First-principles data

thermal ALD of NbSi2 on Si-terminated NbSi2(10-12) from Nb(CH3O)5, then Si2Cl6, then H2, doses: 10 Pa for 2 s then 100 Pa for 10 s then 100 Pa for 10 s, with 5 s purges by a mean-field microkinetic model on rev-vdW-DF2 (worse than guessing on published processes) (remark: this model missed its lab check; growth from the precursor alone may be false; the model has no sink for the precursor's carbon, so any that stays limits growth; saturation is unsure, as dense layers rebuild the surface; no growth of NbSi2, with solid SiO2 favoured; that may be false, as this functional puts deposition too far uphill) → net Nb growth per cycle (300 °C) 0.00 atoms/nm², net Si growth per cycle (300 °C) 0.00 atoms/nm²